Calculated properties

Compound, System, Method, Remark, Result
"fluorinated monoclinic HfO2(-111), with 18.3 F per nm², after adding 3.1 HF per nm²", "one impact of a neutral 25 eV Ar atom, incident along the normal, aimed at a point 0.1 Å from the highest Hf atom, on a line that passes 0.82 Å from F 1.7 Å above the top and 0.10 Å from Hf at the top, slab at 0 K", r2SCAN molecular dynamics, "one trajectory, not a mean", "Ar projectile depth at deepest penetration (from the topmost host atom, positive downward) -1.60 Å; projectile–F d_min over the whole run 1.64 Å; projectile–Hf d_min over the whole run 1.98 Å"
unterminated amorphous InGaZnO₄, "one impact of a neutral 25 eV Ar atom, normal incidence, impact line 1.57 Å from a Ga atom 1.9 Å below the top and 1.76 Å from an O atom 2.2 Å below the top, slab at 0 K", r2SCAN molecular dynamics, "one trajectory, not a mean; a learned potential made the glass", "Ar projectile depth at deepest penetration (from the topmost host atom, positive downward) 5.67 Å; projectile–Ga d_min over the whole run 1.82 Å; projectile–In d_min over the whole run 2.45 Å; projectile–O d_min over the whole run 1.88 Å; projectile–Zn d_min over the whole run 2.13 Å; energy of the most energetic O recoil in the target 4.30 eV"
Cl-terminated Si₀.₅Ge₀.₅(100)-(2×1) (one Cl per dimer atom), "one impact of a neutral 25 eV Ar atom, normal incidence (polar angle 0°), aim point 0.1 Å from the centre of the widest inter-atomic gap at the top, impact parameters 1.85 Å to Ge 1.2 Å below the top and 0.23 Å to Ge 2.5 Å below the top, slab temperature 0 K", r2SCAN molecular dynamics, "the slab is thin for this impact; one trajectory, not a mean", "Ar projectile depth at deepest penetration (from the topmost host atom, positive downward) 1.17 Å"
initially clean Ru(0001) carrying 15.9 O per square nanometre, "one impact of a neutral 25 eV Ar atom, incident along the surface normal, on a trajectory passing 0.79 Å from the O atom 1.2 Å above the top and 0.77 Å from the Ru atom at the top, substrate at 0 K", r2SCAN molecular dynamics, "one trajectory, not a mean", "Ar projectile depth at deepest penetration (from the topmost host atom, positive downward) -1.67 Å; projectile–O d_min over the whole run 1.59 Å; projectile–Ru d_min over the whole run 1.85 Å; energy of the most energetic Ru recoil in the target 3.46 eV; energy of the most energetic O recoil in the target 4.01 eV"